First-principles data

Within TASK, a Ga dopant on a Ni site (next to 3 Co, 3 Cu and 6 Ni) in CoCu₂Ni (P3m1) (x_Ga = 12.5%) is found to have a density of states within about 0.4 eV of the Fermi energy of 0.618 states/eV per atom, an electron spin polarization in an energy window around EF of -48.46 %, a total spin magnetic moment of the cell of 16.69 μ_B and a largest single-site spin moment (m_max) of 1.899 μ_B.

Within r2SCAN+D3(BJ), S₂SeTe₃Ti₃ (R3) is found to have an average volume per atom of 23.6 A^3/atom.

Within r2SCAN meta-GGA, a neutral vacant Ca site in AgCaCuY (F4̄3m) (cell size N_atoms = 32) is found to have a density of states within about 0.4 eV of the Fermi energy of 0.707 states/eV per atom.

Ta substituting for Mo (site 2 of 2) in beta-MgMoO4 (C2/m) (1 in 4) was studied in HSE06 hybrid DFT, where its unit-cell parameter a equals 10.28 angstrom, its lattice constant b equals 9.410 angstrom, its cell parameter along the c axis equals 7.045 angstrom, its avg. dopant–NN distance (4 neighbors) equals 1.843 angstrom and its relative change in volume per atom equals 1.090 %.

Within DFT-LDA, a Ga dopant on a Mo site (site 2 of 2) in Mo₃Se₈V (P6̄m2) (sublattice concentration 1/9) (remark: doubtful: it includes the strain energy of another functional's geometry) is found to have a substitution energy E_sub of 3.94 eV.

The (0 1 0) facet of Si₃Ti₂V (Amm2) (film thickness 9.3 Å) was studied in BLYP, where its density of states within about 0.2 eV of the Fermi energy equals 0.800 states/eV per atom.

Within HSE12s, neutral interstitial Cs in Cs₂IrO₆Pd (P3̄m1) (cell size N_atoms = 30) (remark: not the ground state; doubtful: the cell's symmetry or starting geometry may have kept it from a lower structure) is found to have a theoretical energy of the lowest unoccupied state relative to the highest occupied state of 0.017 eV.

Within WC, the (100) surface of LaZnAl (Imm2) (6.9 Å film) is found to have a density of states within about 0.2 eV of the Fermi energy of 0.838 states/eV per atom.

A Cr dopant on a vanadium site in F₆HfV (Fm3̄m) (sublattice concentration 1/4) was studied in HSE06 hybrid DFT, where its theoretical energy of the lowest unoccupied state relative to the highest occupied state equals 3.422 eV, its total spin magnetic moment of the cell equals 13 μ_B and its largest single-site spin moment (m_max) equals 3.720 μ_B.

Within DFT (PBEsol), the (0 1 0) facet of Ga₃NP₂ (Imm2) (film thickness 16.4 Å) is found to have a CBM depth below vacuum of 4.90 eV.

A Ca dopant on an Y site (site 2 of 3) in ordered Mg₀.₈Zn₀.₂Y (P4/mmm) (x_Ca = 10%) was studied in r2SCAN+SOC, where its density of states within about 0.4 eV of the Fermi energy equals 0.895 states/eV per atom.

Within r2SCAN meta-GGA, an Ag dopant on a Ti site in TiW₇ (P4̄m2) (sublattice concentration 1/4) is found to have a unit-cell parameter a of 5.057 angstrom, a cell parameter along the c axis of 5.042 angstrom, an avg. dopant–NN distance (14 neighbors) of 2.948 angstrom and a relative change in volume per atom of 0.137 %.